Computed values

Interstitial H in Bi3SbTe6 [R-3m] was studied in r²SCAN+rVV10 with HSE06 band edges (remark: further charges may be stable), where its (1+/1-) CTL above the VBM equals 0.63 eV and its (1+/1-) CTL below the CBM equals 0.09 eV. Within HSE, N substituting for Ge in Ge3Si13 [#1] (site 1a at 0 0 0) is found to have a (1+/0) CTL above the VBM of 0.15 eV, a (1+/0) CTL below the CBM of 0.95 eV, a (0/1-) CTL above the VBM of 0.85 eV and a (0/1-) CTL below the CBM of 0.25 eV. Within r²SCAN with HSE06 band edges, As substituting for S in YPS4 (yttrium thiophosphate) [#142] (site 32g at 0.09 0.11 0.0) (remark: further charges may be stable) is found to have a (3+/1+) CTL above the VBM of 0.29 eV, a (3+/1+) CTL below the CBM of 2.91 eV, a (1+/1-) CTL above the VBM of 1.66 eV and a (1+/1-) CTL below the CBM of 1.55 eV. C substituting for O in NZP-type rubidium zirconium phosphate (site 36f at 0.05 0.21 0.2) was studied in HSE (remark: further charges may be stable), where its (1-/2-) CTL above the VBM equals 4.76 eV and its (1-/2-) CTL below the CBM equals 1.56 eV. Al on Mg's site in MgCd2Te3 [Cc] was studied in HSE, where its (1+/0) CTL above the VBM equals 2.12 eV and its (1+/0) CTL below the CBM equals 0.02 eV. Within HSE, Bi vacancy in Bi2Ti4O11 [C2/c] is found to have a (1+/3-) CTL above the VBM of 1.40 eV and a (1+/3-) CTL below the CBM of 2.19 eV. Within r²SCAN with HSE06 band edges, a native O interstitial in BaGa2Si2O8 [#15] is found to have a (1-/2-) CTL above the VBM of 3.55 eV and a (1-/2-) CTL below the CBM of 2.45 eV. Dy substituting for Zn in inverse spinel zinc orthostannate [#74] (site 4e at 0 0.25 0.64) was studied in r²SCAN with HSE06 band edges (remark: further charges may be stable; 4f levels left out), where its (1+/0) CTL above the VBM equals 2.79 eV and its (1+/0) CTL below the CBM equals 0.03 eV.